Calculated properties

1. cubic Y12Ni6Cd (Im-3, No. 204): r2SCAN volume 24.2 Å³/atom
2. tetragonal Ca3Ga2O6 (I4/mmm, No. 139): r²SCAN with the gap of HSE06, with independent particles k (film, λ = 193 nm) 0.23, 193 nm refractive index (RI) of the film 2.21